DFT results

crystal & functional & remark & E_bind (neutral pair from neutral constituents, > 0 is attractive) [eV] \\
\hline
Te_Se adjacent to V_Se in the same Se plane, free-standing 2H-WSe₂ single layer & r2SCAN+rVV10 & not checked against measurements & 0.04 \\